1. cubic Rh$_3$In in Pm-3m: rev-vdW-DF2 V/N 15.2 A^3/atom
2. hexagonal SrAg$_2$Sn$_3$ in P6/mmm: HSE06 electronic density of states near the Fermi level (within about 0.2 eV) 0.265 states/eV per atom, Voigt–Reuss–Hill shear modulus 17.43 GPa, E$_{VRH}$ 47.10 GPa, stiffness matrix element C11 91.44 GPa, stiffness matrix element C12 33.58 GPa, stiffness matrix element C13 28.07 GPa
3. Mg2NbIn in P4/mmm: PBEsol E$_{form}$ 0.02 eV/atom
4. trigonal Cd$_4$HgZnS$_6$ in P3m1, cell parameters taken from Cd$_4$HgZnSe$_6$: HSE06 (remark: without LO-TO splitting) ω$_{max}$(Γ) 275 cm^-1